crystal, symmetry, case, functional, remark, formation energy E_f [eV]
SiC, C2, "neutral Si-on-C antisite (site 1 of 3), 30-atom cell, C-rich", LDA, doubtful: it includes the strain energy of another functional's geometry, 2.51
RuO2, #136, "neutral O self-interstitial, 24-site supercell, μ_Ru at the Ru-rich limit", LDA, doubtful: it includes the strain energy of another functional's geometry, 4.52
BaPbNb2O6, #123, "neutral Nb self-interstitial, 30-atom supercell, referenced to the pure elements", PBE, doubtful, 4.85
ordered GaTe0.25Se0.75, #156, "neutral H interstitial, 32-atom supercell, referenced to the pure elements", PBE+D3(BJ), -, 1.65